DFT results

Within RPBE//rev-vdW-DF2, the surface reaction C₂H₅_ads → C₂H₄_ads + H_ads on single-crystal Rh(100) is found to have an activation barrier from the adsorbed reactant of 0.30 eV. the reaction Ru(C6H6)(chd)* → Ru(C6H6)* + chd* on Al-terminated RuAl(100) precovered with 16.1 H per nm² (1.61 nm² cell, chd: 1,3-cyclohexadiene) was studied in RPBE//rev-vdW-DF2 (remark: only an estimate, as no saddle converged), where its activation barrier from the adsorbed reactant equals 3.63 eV and its energy of the transition state relative to the gas-phase reactant equals 3.56 eV. the reaction AlH2(acac)* → AlH2* + acac* on Al/Cu-terminated θ-CuAl2(101) (acac: acetylacetonate) was studied in RPBE//rev-vdW-DF2 (remark: DFT didn't follow the whole path), where its activation barrier from the adsorbed reactant equals 0.68 eV and its energy of the transition state relative to the gas-phase reactant equals 0.76 eV. MoOCl₃(a) → MoCl₃(a) + O(a) on the Mo(110) surface with a preadsorbed zinc density of 14.3 atoms/nm² (1.12 nm² cell) was studied in rev-vdW-DF2 (remark: this method missed its lab check on clean surfaces' barriers), where its activation barrier from the adsorbed reactant equals 1.72 eV, its energy of the transition state relative to the gas-phase reactant equals -0.07 eV and its energy of the transition state less that on the clean surface, both relative to the gas equals 4.72 eV.